According to rev-vdW-DF2, a bilayer of α-In2Se3-type In2S3 (fourfold side up) on α-In2Se3-type In2S3 (fourfold side down) midway between AbBcA BaCcB and AbBcA CbAaC stacking (at +2% biaxial strain, sites lettered from the bottom, anions in capitals) (remark: not checked against measurements) has an energy relative to AbBcA BaCcB stacking of 25.99 meV per unit cell and an interlayer spacing between the facing atomic planes of 2.999 Å.